Computed values

With GGA-PBEsol, we obtain for TiAl2 (space group Cmmm) (remark: without LO-TO splitting) a highest Γ-point phonon frequency of 364 1/cm.

Calculations on Heusler MgNi2In (space group Fm-3m) with GGA-PBE (remark: without LO-TO splitting) yield a highest Γ-point phonon frequency of 272 1/cm.